Simulation summary

With PBEsol, we obtain for TiTaGeSi$_3$ in C2, No. 5 (at 1.5 GPa) a d$_{max}$ from Ta to its first coordination shell of 2.825 Å and a (V − V$_0$)/V$_0$ of -0.886 %.

Calculations on Sr$_2$GdSbO$_6$ in Fm$\bar{3}$m, No. 225 with PBE+U yield an atomic volume of 15 Å³ per atom.

With MACE-MPA-0 (machine-learned potential), we obtain for MgHgZnTe3 in P3m1 (-4.5% biaxial strain in the (0001) plane, other dimensions held) a softest optical mode frequency at q = 0 (negative if unstable) of 16.54 1/cm.

Calculations on Al$_4$S$_3$Se$_3$ in P2/m, No. 10 with PBE+D3(BJ) yield a minimum first-shell coordination distance d$_{min}$ of Se of 2.433 Å and a d$_{max}$ from Se to its first coordination shell of 2.706 Å.